First-principles data

1. Al3 C3 Hf4 Ta2 (space group #15), neutral Al vacancy defect (site 1 of 2), 24-atom supercell: r²SCAN D(E) averaged from about 0.4 eV below to about 0.4 eV above E$_{F}$ 0.437 states/eV per atom
2. V7Zn (space group R-3m): OFR2 D(E) averaged from about 0.4 eV below to about 0.4 eV above E$_{F}$ 1.198 states/eV per atom